Computed values

We ran PET-OMat-S (machine-learned potential) on LiYbAg2P2 (space group P-3m1) and found that its volume is 17.3 Å³/atom. When Ni4BC (space group P-6m2) (1 + 1 superlattice) is calculated with LDA, the density of states within about 0.4 eV of the Fermi level is 0.522 states/eV per atom. We ran r2SCAN+rVV10 on a two-dimensional crystal of PbZnSe2 (two monolayers stacked with a 180° twist, selenium above selenium) and found that its density of states within about 0.2 eV of the Fermi level is 0.335 states/eV per atom and its binding energy of the two layers is 0.459 J/m². When cubic potassium tantalate is calculated with EV93, the computed band gap is 2.46 eV. Measurements on it find a band gap of 3.6 eV (perovskite). When Au2MnRhS4 (space group P2) (periodic 1/1 multilayer) is calculated with HSE (remark: doubtful: the cell isn't fully relaxed), the density of states within about 0.4 eV of the Fermi level is 0.156 states/eV per atom, the spin polarisation near the Fermi level is 99.30 % and the largest spin moment on one atom is 3.899 μB. When MgCoNiIn (space group F-43m) is calculated with r²SCAN (remark: doubtful), the volume is 14.6 Å³/atom. When Rh3Ir (space group P63/mmc) is calculated with r2SCAN+SOC, the density of states within about 0.4 eV of the Fermi level is 1.463 states/eV per atom. When VWBC (space group Pmn21) (periodic 1/1 multilayer) is calculated with r2SCAN-L (remark: doubtful: it includes the strain energy of another functional's geometry), the formation energy is -0.06 eV/atom. We ran HSE on LuLa3O (space group Pm-3m) and found that its formation energy is -1.16 eV/atom. When FeNiZn4CdAg (space group Pmmm) (1 + 1 superlattice) is calculated with PET-OMat-S (machine-learned potential), the bulk modulus is 98 GPa. When BaScN3 (space group Pm-3m) is calculated with HSE, the density of states within about 0.4 eV of the Fermi level is 0.830 states/eV per atom and the highest zone-centre vibration of the computed cell is 554.5 cm⁻¹. We ran rSCAN on V2CoNiSi2 (space group P-3m1) (periodic 2/2 multilayer) and found that its density of states within about 0.4 eV of the Fermi level is 0.896 states/eV per atom.